First-principles data

Within MACE-MPA-0 (machine-learned potential), trigonal Ta3TiC2 (P-3m1) is found to have a G_VRH of 102.9 GPa, a polycrystalline Young's modulus (Hill) of 270.1 GPa, a single-crystal elastic constant C11 of 429.4 GPa, a single-crystal elastic constant C12 of 145.8 GPa, a single-crystal elastic constant C13 of 145.5 GPa and a single-crystal elastic constant C33 of 425.3 GPa.
Within MACE-MPA-0 (machine-learned potential), trigonal Ca2Au2PAs (P3m1) (4 GPa) (remark: doubtful) is found to have a lowest optical-branch frequency at the BZ center (negative for an imaginary mode) of 40.10 1/cm.
Within PET-MAD-S 1.6 (machine-learned potential), rhombohedral CaPbSe2 (R-3m) is found to have a G_VRH of 30.67 GPa, a polycrystalline Young's modulus (Hill) of 76.21 GPa, a single-crystal elastic constant C11 of 85.65 GPa, a single-crystal elastic constant C12 of 25.43 GPa, a single-crystal elastic constant C13 of 34.96 GPa and a single-crystal elastic constant C33 of 82.27 GPa.
Within PET-OMat-S+D3(BJ) (machine-learned potential), HgZn5S3Se3 (P3m1) is found to have a volume of 22.1 Å^3/atom.
Within PET-OMat-S (machine-learned potential), tetragonal Ru2Cu (I4/mmm) is found to have a formation energy per atom of 0.20 eV atom⁻¹.
Within DFT-PBEsol, SrCu2P (I-4m2) is found to have a density of electronic states g(E) within roughly 0.2 eV on either side of the Fermi level of 0.484 states/eV per atom, a mean Fermi velocity ⟨vF⟩ of 3.967 10⁵ m/s, a G_VRH of 31.75 GPa, a polycrystalline Young's modulus (Hill) of 83.50 GPa, a single-crystal elastic constant C11 of 160.2 GPa and a single-crystal elastic constant C12 of 33.47 GPa.
Within DFT-HSE06, tetragonal Co4NiAu (P4/mmm) is found to have a volume of 12.8 Å^3/atom.
rhombohedral TaZrCrMo3 (R3m) was studied in AM05, where its formation energy per atom equals -0.03 eV atom⁻¹.